Compound & Symmetry & Theory & Result \\
\hline
La3RhTe2 & I4/mmm & r²SCAN+rVV10 & calculated band gap 0.0 eV \\
L21 SnMnCo2 & - & DFT-r2SCAN & absorption of a small sphere in water (400 to 700 nm) 9.0 μm²/μm³; absorption of a small sphere in water (700 to 1350 nm) 9.4 μm²/μm³ \\
VRb4Br6 & R-3c & r²SCAN+U+rVV10 & formation energy -1.8 eV/atom \\
BiF5 (bismuth pentafluoride) & I4/m & r²SCAN+rVV10 & mean Bader charge (Bi) 3.01 e; mean Bader charge (F) -0.60 e \\
AgPd9Ta2 & P4/mmm & DFT-r2SCAN & shear modulus 84.3 GPa; Young's modulus 221 GPa; Poisson ratio 0.31; density 12.9 g/cm³; hydrostatic bulk modulus 194 GPa; universal anisotropy index 0.32 \\
BiSb5 & Cc & r²SCAN+rVV10 & elastic constant (C11) 94.2 GPa; elastic constant (C12) 27.7 GPa; elastic constant (C13) 22.5 GPa; elastic constant (C22) 92.8 GPa; elastic constant (C23) 23.3 GPa; elastic constant (C33) 37.2 GPa \\
NiMgGe2O6 & C2/c & r²SCAN+U & mean Bader basin volume (Mg) 4.9 Å³; mean Bader basin volume (Ni) 9.0 Å³; mean Bader basin volume (Ge) 7.9 Å³; mean Bader basin volume (O) 14.5 Å³ \\
Al5Pt3Ca2 & Cmc2_1 & DFT-r2SCAN & states at the Fermi level 0.43 per eV per atom \\
Zn6IrRhSr2 & R-3m & DFT-r2SCAN & wavelength (dip in reflectance) 540 nm; reflectance (dip in reflectance) 36 % \\
SrAlRuO6 & P312 & r²SCAN shifted to the HSE06 gap & refractive index at long wavelengths 2.71; electronic permittivity 7.37; refractive index at 589 nm 2.09; birefringence at long wavelengths 0.429; birefringence at 589 nm 1.125; onset of direct absorption at 1 per μm 1.36 eV \\
RhAg4F7 & C2/m & r²SCAN shifted to the HSE06 gap & refractive index at 589 nm (along b) 1.96; refractive index at 589 nm (nearly perpendicular to the bc plane) 2.00; refractive index at 589 nm (at 7° from c) 2.04 \\
Zn2FeV3O11 & P-1 & r²SCAN+U & distance to the next valence band of its spin 0.01 eV \\